DFT results

formula; symmetry; case; method; remark; result
VW2NbS8; Pmm2; chlorine-on-sulfur substitution (site 3 of 4), 1 in 16; r2SCAN+D3(BJ)-ATM; doubtful; "net magnetic moment of the simulation cell (spin only) 3.185 Bohr magnetons; largest atomic spin magnetic moment 1.036 Bohr magnetons"
Ti5SiN8; I-4; neutral interstitial lithium atom, 28-atom cell; GGA-PBE; doubtful; "net magnetic moment of the simulation cell (spin only) 0.313 Bohr magnetons; largest atomic spin magnetic moment 0.036 Bohr magnetons"
NaLiClBr; R3m; neutral Br vacancy, 28-atom cell; GGA-PBE; -; "net magnetic moment of the simulation cell (spin only) 1 Bohr magnetons; largest atomic spin magnetic moment 0.022 Bohr magnetons"
GaAlN2; P3m1; neutral Ga vacancy, 36-atom cell; GGA-PBE; -; "net magnetic moment of the simulation cell (spin only) 3 Bohr magnetons; largest atomic spin magnetic moment 0.458 Bohr magnetons"
CdZnTe2; P-4m2; bismuth-on-tellurium substitution, 25% Bi; revPBE+D3(BJ); doubtful; "net magnetic moment of the simulation cell (spin only) 0.084 Bohr magnetons; largest atomic spin magnetic moment 0.034 Bohr magnetons"
GeSi3; Pm; indium-on-germanium substitution (site 1 of 3), 1 in 6; r²SCAN; doubtful; "net magnetic moment of the simulation cell (spin only) 0.331 Bohr magnetons; largest atomic spin magnetic moment 0.043 Bohr magnetons"
Si9Ge3N16; P1; carbon-on-nitrogen substitution (site 3 of 16), 1 in 16; GGA-PBE; -; "net magnetic moment of the simulation cell (spin only) 1 Bohr magnetons; largest atomic spin magnetic moment 0.551 Bohr magnetons"
ZB indium monoarsenide; -; neutral arsenic self-interstitial, 32-atom cell; vdW-DF-C09; doubtful: the moment doesn't fit the electron count, so bands are partly filled on this k-mesh; "net magnetic moment of the simulation cell (spin only) 0.852 Bohr magnetons; largest atomic spin magnetic moment 0.226 Bohr magnetons"
chalcopyrite magnesium silicon nitride; -; neutral nitrogen self-interstitial, 32-atom cell; GGA-PBEsol; -; "net magnetic moment of the simulation cell (spin only) 1 Bohr magnetons; largest atomic spin magnetic moment 0.396 Bohr magnetons"
Sb2SSeI2; Pmn21; silicon-on-antimony substitution (5-fold site), 1 in 8; PBE+D3; -; "net magnetic moment of the simulation cell (spin only) 1 Bohr magnetons; largest atomic spin magnetic moment 0.199 Bohr magnetons"
lithium aluminium oxide; P41212; neutral aluminum self-interstitial, 32-atom cell; RPBE+D3; -; "net magnetic moment of the simulation cell (spin only) 1 Bohr magnetons; largest atomic spin magnetic moment 0.068 Bohr magnetons"
Mg2PCl; P3m1; neutral missing chlorine atom, 36-atom cell; GGA-PBE; -; "net magnetic moment of the simulation cell (spin only) 0.999 Bohr magnetons; largest atomic spin magnetic moment 0.048 Bohr magnetons"
nevskite (bismuth monoselenide); P-3m1; lead-on-bismuth substitution (site 3 of 3), 5.56% Pb; PBE+D3(BJ); doubtful: the moment doesn't fit the electron count, so bands are partly filled on this k-mesh; "net magnetic moment of the simulation cell (spin only) 0.503 Bohr magnetons; largest atomic spin magnetic moment 0.035 Bohr magnetons"
InGa3Te2Se2; P3m1; neutral gallium-on-tellurium antisite (site 1 of 2), 32-atom cell; PBE+D3(BJ); doubtful: the moment doesn't fit the electron count, so bands are partly filled on this k-mesh; "net magnetic moment of the simulation cell (spin only) 0.556 Bohr magnetons; largest atomic spin magnetic moment 0.067 Bohr magnetons"
Al2SeS; P-6m2; neutral Al vacancy (next to 1 Al and 3 S), under +1.5% of biaxial strain in the (0001) plane (on the ordered crystal's own axes), 32-atom cell; PBE+D3; doubtful; net magnetic moment of the simulation cell (spin only) 1 Bohr magnetons
scheelite strontium tungsten oxide; -; phosphorus-on-oxygen substitution, 1 in 16; r²SCAN; -; "net magnetic moment of the simulation cell (spin only) 1 Bohr magnetons; largest atomic spin magnetic moment 0.326 Bohr magnetons"